Relaxed structures from a DFT study of these cases:
- Zn in place of one Ti atom 0.2 Å below the TiN(100) surface
- Zn in place of one Ti atom 2.2 Å below the TiN(100) surface
- Zn in place of one Ti atom 4.2 Å below the TiN(100) surface

They can include metastable forms, forms that only their symmetry keeps from distorting, and reference structures, such as a clean host or a free molecule. Many lattices were held, and may come from another functional. Learned potentials proposed many of the starting structures, and made any amorphous part.

A slab (48 N, 47 Ti and 1 Zn atoms), relaxed in rev-vdW-DF2 with the first 32 atoms held:
96
Lattice="8.4645 0 0 0 8.4645 0 0 0 24.1" pbc="T T F"
N 0 0 5.5
Ti 2.116 0 5.5
N 4.232 0 5.5
Ti 6.348 0 5.5
Ti 0 2.116 5.5
N 2.116 2.116 5.5
Ti 4.232 2.116 5.5
N 6.348 2.116 5.5
N 0 4.232 5.5
Ti 2.116 4.232 5.5
N 4.232 4.232 5.5
Ti 6.348 4.232 5.5
Ti 0 6.348 5.5
N 2.116 6.348 5.5
Ti 4.232 6.348 5.5
N 6.348 6.348 5.5
Ti 0 0 7.616
N 2.116 0 7.616
Ti 4.232 0 7.616
N 6.348 0 7.616
N 0 2.116 7.616
Ti 2.116 2.116 7.616
N 4.232 2.116 7.616
Ti 6.348 2.116 7.616
Ti 0 4.232 7.616
N 2.116 4.232 7.616
Ti 4.232 4.232 7.616
N 6.348 4.232 7.616
N 0 6.348 7.616
Ti 2.116 6.348 7.616
N 4.232 6.348 7.616
Ti 6.348 6.348 7.616
N -0.001 -0.001 9.741
Ti 2.116 0 9.721
N 4.233 -0.001 9.741
Ti 6.348 0.003 9.731
Ti 0 2.116 9.721
N 2.116 2.116 9.739
Ti 4.233 2.116 9.721
N 6.348 2.116 9.736
N -0.001 4.233 9.741
Ti 2.116 4.233 9.721
N 4.233 4.233 9.741
Ti 6.348 4.229 9.731
Ti 0.003 6.348 9.731
N 2.116 6.348 9.736
Ti 4.229 6.348 9.731
N 6.348 6.348 9.707
N 4.235 2.116 11.814
N 8.462 2.116 11.814
N 2.116 4.235 11.814
N 6.348 4.235 11.822
N 4.235 6.348 11.822
Ti 6.348 6.348 11.8
N 8.462 6.348 11.822
N 2.116 8.462 11.814
N 6.348 8.462 11.822
Ti 0.004 0.004 11.872
Ti 4.229 0.004 11.872
Ti 2.116 2.116 11.877
Ti 6.348 2.116 11.862
Ti 0.004 4.229 11.872
Ti 4.228 4.228 11.872
Ti 2.116 6.348 11.862
Ti 4.237 2.116 13.918
Ti 8.46 2.116 13.918
Ti 2.116 4.237 13.918
Ti 6.348 4.295 13.921
Ti 4.295 6.348 13.921
N 6.348 6.348 13.938
Ti 8.402 6.348 13.921
Ti 6.348 8.402 13.921
Ti 2.116 8.459 13.918
N 2.116 2.116 13.966
N 6.348 2.116 13.973
N -0.001 4.233 13.972
N 4.233 4.233 13.972
N 2.116 6.348 13.973
N -0.001 8.464 13.972
N 4.233 8.464 13.972
Ti 0.012 0.011 15.941
Ti 4.221 0.012 15.941
Ti 2.116 2.116 15.931
Ti 6.349 2.116 15.943
Ti 0.011 4.221 15.941
Ti 4.221 4.221 15.941
Ti 2.116 6.348 15.943
N 6.348 0.049 16.094
N 4.243 2.116 16.111
N 8.454 2.116 16.111
N 2.116 4.243 16.111
N 6.348 4.183 16.094
N 0.049 6.348 16.094
N 4.183 6.348 16.094
N 2.116 8.454 16.111
Zn 6.348 6.348 16.239

A slab (48 N, 47 Ti and 1 Zn atoms), relaxed in rev-vdW-DF2 with the first 32 atoms held:
96
Lattice="8.4645 0 0 0 8.4645 0 0 0 24.1" pbc="T T F"
N 0 0 5.5
Ti 2.116 0 5.5
N 4.232 0 5.5
Ti 6.348 0 5.5
Ti 0 2.116 5.5
N 2.116 2.116 5.5
Ti 4.232 2.116 5.5
N 6.348 2.116 5.5
N 0 4.232 5.5
Ti 2.116 4.232 5.5
N 4.232 4.232 5.5
Ti 6.348 4.232 5.5
Ti 0 6.348 5.5
N 2.116 6.348 5.5
Ti 4.232 6.348 5.5
N 6.348 6.348 5.5
Ti 0 0 7.616
N 2.116 0 7.616
Ti 4.232 0 7.616
N 6.348 0 7.616
N 0 2.116 7.616
Ti 2.116 2.116 7.616
N 4.232 2.116 7.616
Ti 6.348 2.116 7.616
Ti 0 4.232 7.616
N 2.116 4.232 7.616
Ti 4.232 4.232 7.616
N 6.348 4.232 7.616
N 0 6.348 7.616
Ti 2.116 6.348 7.616
N 4.232 6.348 7.616
Ti 6.348 6.348 7.616
N 0 0.001 9.739
Ti 2.118 0.002 9.719
N 4.232 0.003 9.736
Ti 6.346 0.002 9.719
Ti 0 2.116 9.734
N 2.119 2.116 9.736
Ti 4.232 2.116 9.705
N 6.345 2.116 9.736
N 0 4.231 9.738
Ti 2.118 4.23 9.719
N 4.232 4.229 9.736
Ti 6.346 4.23 9.719
Ti 0 6.348 9.731
N 2.117 6.348 9.739
Ti 4.232 6.349 9.734
N 6.347 6.348 9.739
N 0 2.116 11.815
N 4.232 2.116 11.795
N 2.114 4.235 11.812
N 6.351 4.235 11.812
N 0 6.349 11.813
N 4.232 6.349 11.815
N 2.114 8.462 11.812
N 6.351 8.462 11.812
Ti 0 0.012 11.866
Ti 2.105 2.116 11.863
Ti 6.36 2.116 11.863
Ti 0 4.22 11.866
Ti 4.232 4.244 11.863
Ti 2.128 6.348 11.866
Ti 6.336 6.348 11.866
Ti 4.232 8.454 11.863
Ti 0 2.116 13.904
Ti 2.103 4.246 13.914
Ti 6.362 4.246 13.914
Ti 0 6.349 13.908
Ti 4.232 6.349 13.904
Ti 2.103 8.451 13.914
Ti 6.362 8.451 13.914
N 0 0.007 13.969
N 2.105 2.116 13.975
Zn 4.232 2.116 13.967
N 6.36 2.116 13.975
N 0 4.226 13.968
N 4.232 4.244 13.975
N 2.123 6.349 13.969
N 6.342 6.349 13.968
N 4.232 8.453 13.975
Ti 0 0.009 15.942
Ti 4.232 0.003 15.94
Ti 2.119 2.116 15.94
Ti 6.346 2.116 15.94
Ti 0 4.224 15.941
Ti 4.232 4.23 15.94
Ti 2.125 6.349 15.942
Ti 6.34 6.348 15.942
N 0 2.116 16.114
N 2.115 4.234 16.107
N 6.35 4.234 16.107
N 0 6.349 16.112
N 4.232 6.349 16.114
N 2.115 8.463 16.107
N 6.35 8.463 16.107
N 4.232 2.116 16.192

A slab (48 N, 47 Ti and 1 Zn atoms), relaxed in rev-vdW-DF2 with the first 32 atoms held:
96
Lattice="8.4645 0 0 0 8.4645 0 0 0 24.1" pbc="T T F"
N 0 0 5.5
Ti 2.116 0 5.5
N 4.232 0 5.5
Ti 6.348 0 5.5
Ti 0 2.116 5.5
N 2.116 2.116 5.5
Ti 4.232 2.116 5.5
N 6.348 2.116 5.5
N 0 4.232 5.5
Ti 2.116 4.232 5.5
N 4.232 4.232 5.5
Ti 6.348 4.232 5.5
Ti 0 6.348 5.5
N 2.116 6.348 5.5
Ti 4.232 6.348 5.5
N 6.348 6.348 5.5
Ti 0 0 7.616
N 2.116 0 7.616
Ti 4.232 0 7.616
N 6.348 0 7.616
N 0 2.116 7.616
Ti 2.116 2.116 7.616
N 4.232 2.116 7.616
Ti 6.348 2.116 7.616
Ti 0 4.232 7.616
N 2.116 4.232 7.616
Ti 4.232 4.232 7.616
N 6.348 4.232 7.616
N 0 6.348 7.616
Ti 2.116 6.348 7.616
N 4.232 6.348 7.616
Ti 6.348 6.348 7.616
Ti 2.116 0.009 9.727
N 4.234 0.002 9.738
N 8.463 0.002 9.738
Ti 0.004 2.116 9.723
N 2.116 2.116 9.744
Ti 4.228 2.116 9.723
N 6.348 2.116 9.739
Ti 2.116 4.223 9.727
N 4.234 4.23 9.738
Ti 6.348 4.236 9.723
N 8.463 4.23 9.738
N 2.116 6.348 9.685
Ti 4.241 6.348 9.727
N 6.348 6.348 9.744
Ti 8.455 6.348 9.727
Ti 6.348 8.46 9.723
N 2.116 0.014 11.82
N 0.005 2.116 11.816
N 4.226 2.116 11.816
N 2.116 4.218 11.82
N 6.348 4.238 11.816
Zn 2.116 6.348 11.832
N 4.247 6.348 11.82
N 8.45 6.348 11.82
N 6.348 8.459 11.816
Ti 4.234 0.001 11.865
Ti 8.463 0.001 11.865
Ti 2.116 2.116 11.882
Ti 6.348 2.116 11.871
Ti 4.234 4.231 11.865
Ti 8.463 4.231 11.865
Ti 6.348 6.348 11.882
Ti 2.116 0.029 13.926
Ti 0.021 2.116 13.915
Ti 4.211 2.116 13.915
Ti 2.116 4.203 13.926
Ti 6.348 4.253 13.915
Ti 4.261 6.348 13.926
Ti 8.435 6.348 13.926
Ti 6.348 8.444 13.915
N 4.233 0.001 13.975
N 8.463 0.001 13.975
N 2.116 2.116 13.961
N 6.348 2.116 13.974
N 4.233 4.231 13.975
N 8.463 4.231 13.975
N 2.116 6.348 14.034
N 6.348 6.348 13.961
Ti 0.001 -0.001 15.948
Ti 2.116 2.116 15.946
Ti 6.348 2.116 15.941
Ti 0.001 4.233 15.948
Ti 4.231 4.233 15.948
Ti 6.348 6.348 15.946
Ti 4.231 8.463 15.948
Ti 2.116 6.348 15.993
N 6.348 0 16.115
N 0 2.116 16.115
N 4.232 2.116 16.115
N 2.116 4.243 16.118
N 6.348 4.232 16.115
N 0.01 6.348 16.118
N 4.221 6.348 16.118
N 2.116 8.454 16.118
